First-principles data

Task: estimate the DFT-r2SCAN result for KTaCl2F4 in P42/mcm.
Answer: m_h* (ab plane) 6.0 m_0

Q: What does r2SCAN+rVV10 give for Li2AgScBr6 in R3?
A: The m_h* (ab plane) is 3.0 m_0 and the hole effective mass along the c axis is 2.5 m_0.